Simulation summary

PBEsol gives HfVGa (Imma, no. 74) an intrinsic resistivity at 300 K of 68.3 uOhm cm.

PBEsol gives BaIrNiZn (R3m) an intrinsic resistivity at 300 K of 34.5 uOhm cm.

r2SCAN predicts that TaCuGeSi (P4/nmm) (on the lattice of HfCuGeSi) (remark: doubtful) has an intrinsic resistivity at 300 K of 65.5 uOhm cm.

r2SCAN predicts that IrRu2 (I4/mmm, no. 139) (fixed IrPt2 cell) (remark: doubtful) has an intrinsic resistivity at 300 K of 18.6 uOhm cm.

r2SCAN predicts that HfVW2 (F-43m, no. 216) (fixed NbVW2 cell) has an intrinsic resistivity at 300 K of 12.0 uOhm cm.

PBEsol gives LaMgAg2In2 (P-3m1, no. 164) an intrinsic resistivity at 300 K of 38.5 uOhm cm.

r2SCAN predicts that WRh2Al (P4/mmm, no. 123) has an intrinsic resistivity at 300 K of 7.7 uOhm cm.

r2SCAN gives Be2Zn (Fd-3m, no. 227) an intrinsic resistivity at 300 K of 9.5 uOhm cm.

PBEsol predicts that CaMg6Sc (P-6m2) (on the lattice of CaMg6Y) has an intrinsic resistivity at 300 K of 21.4 uOhm cm.

PBEsol gives Hf4Ga2CN (P-3m1, no. 164) (fixed Ti4Ga2CN cell) an intrinsic resistivity at 300 K of 17.5 uOhm cm.

r2SCAN predicts that MgAuSb (F-43m, no. 216) has an intrinsic resistivity at 300 K of 28.2 uOhm cm.

r2SCAN predicts that BaPd2P2 (I4/mmm, no. 139) has an intrinsic resistivity at 300 K of 72.3 uOhm cm.

r2SCAN predicts that Ca2MgGa3 (R-3m, no. 166) (fixed Ca2MgAl3 cell) has an intrinsic resistivity at 300 K of 18.5 uOhm cm.

r2SCAN predicts that magnesium germanide (Mg2Ge) (P-62m, no. 189) has an intrinsic resistivity at 300 K of 47.1 uOhm cm.

r2SCAN gives SrPd3Au2 (P6/mmm, no. 191) an intrinsic resistivity at 300 K of 16.5 uOhm cm.

PBEsol predicts that Y2CuGa (Fm-3m, no. 225) (remark: doubtful: two programs disagree under PBEsol) has an intrinsic resistivity at 300 K of 112.0 uOhm cm.

PBEsol gives LaY2Sn (P4mm, no. 99) an intrinsic resistivity at 300 K of 82.4 uOhm cm.

PBEsol gives BaSrZnGa (R3m, no. 160) an intrinsic resistivity at 300 K of 150.6 uOhm cm.

r2SCAN gives HfNbInAl (P4mm, no. 99) an intrinsic resistivity at 300 K of 18.9 uOhm cm.

r2SCAN gives PdAg (Fd-3m, no. 227) an intrinsic resistivity at 300 K of 3.7 uOhm cm.

PBEsol gives LiCuZn2 (Immm, no. 71) an intrinsic resistivity at 300 K of 4.5 uOhm cm.

PBEsol gives La2GaSi (Pmc21, no. 26) an intrinsic resistivity at 300 K of 90.5 uOhm cm.

r2SCAN predicts that NbNiGe (I4/mmm) has an intrinsic resistivity at 300 K of 39.6 uOhm cm.

PBEsol predicts that Nb3CoAl3Ge2 (P-62m, no. 189) has an intrinsic resistivity at 300 K of 54.8 uOhm cm.